First-principles data

Formula & Symmetry & System & Theory & Density of states within about 0.2 eV of the Fermi level [states/eV per atom] & Mean Fermi velocity [10⁵ m/s] & Energy relative to the unstrained cell [meV/atom] & Uniaxial stress, positive in tension [GPa] \\
\hline
ZrTiCN & P4/mmm & under uniaxial strain of -1.5% in the [100] direction & revTPSS & 0.321 & 6.291 & 3.574 & -6.313 \\